zavaritskite (BiOF) (space group P4/nmm) / DFT-HSE06 / theoretical band-gap energy: 4.50 eV; vs measured: band gap = 3.6 eV (approximate value)
GaAlS3 (space group #8) / r²SCAN+rVV10 / theoretical band-gap energy: 2.37 eV
HfS3 (space group P21/m) / G0W0 with spin-orbit coupling / theoretical band-gap energy: 2.34 eV; vs measured: optical gap = 2.8 eV (ZrSe3 type, optical absorption)
Mg2Hf3O8 (space group P4332) / r²SCAN0 / theoretical band-gap energy: 7.71 eV
Na8Al4Ta3NbO20 (space group #11) / DFT-HSE06 / theoretical band-gap energy: 3.77 eV
lutetium hydride oxide (LuHO) (space group #14) / DD-r²SCANH with spin-orbit coupling / theoretical band-gap energy: 5.83 eV
CdAu2SnS4 (space group P-1) / HSEsol / theoretical band-gap energy: 1.43 eV
Sb2TeSe2 (space group #160) / rev-vdW-DF2 / theoretical band-gap energy: 0.34 eV
Bi4As2Se3 (space group #164) / DFT-HSE06 (remark: without spin-orbit coupling) / theoretical band-gap energy: 0.61 eV
Ca2ZnSb2O8 (space group #12) / r²SCAN+rVV10 / theoretical band-gap energy: 2.67 eV
CdBe4Te5 (space group #115) / DFT-HSE06 / theoretical band-gap energy: 2.37 eV
Na2SbAsSe4 (space group #2) / r²SCAN+rVV10 / theoretical band-gap energy: 0.83 eV
monazite-type CaSO4 (space group P21/c) / DFT-HSE06 / theoretical band-gap energy: 7.87 eV
magnesium monoxide (MgO) / DFT-HSE06 / theoretical band-gap energy: 6.54 eV; vs measured: band gap = 7.8 eV (direct)
K4Ba2Y2Se6IBr (space group #6) / DFT-r2SCAN / theoretical band-gap energy: 2.38 eV
In15AlO24 (space group Aea2) / DFT-HSE06 / theoretical band-gap energy: 2.34 eV
GaAl4As5 (space group P3m1) / DFT-HSE06 / theoretical band-gap energy: 2.14 eV
SiAs2O7 (space group #176) / DFT-HSE06 / theoretical band-gap energy: 5.54 eV
Cs5SnAs2P (space group #14) / DFT-HSE06 / theoretical band-gap energy: 1.17 eV
CaLa2Th(BO3)4 (space group #2) / DFT-r2SCAN / theoretical band-gap energy: 5.05 eV
germylpotassium (KGeH3) (space group #62) / DFT-r2SCAN / theoretical band-gap energy: 2.92 eV
Na3InAs2 (space group #72) / r²SCAN+rVV10 / theoretical band-gap energy: 0.89 eV
ordered BeSe0.5S0.5 (space group #115) / DFT-HSE06 / theoretical band-gap energy: 3.41 eV
Cu3ZrTeI5 (space group Cm) / r²SCAN+rVV10 / theoretical band-gap energy: 1.21 eV